interstitial O near the interface of SiO2 on Si0.75Ge0.25(001) strained to Si (1.2 Å into the Si0.75Ge0.25 from interface 2, bonded to 2 Si at charge 0) was studied in r2SCAN (remark: one site in one model; shallow levels aren't counted), where its stable charge across the gap of Si0.75Ge0.25 equals 0.00 e.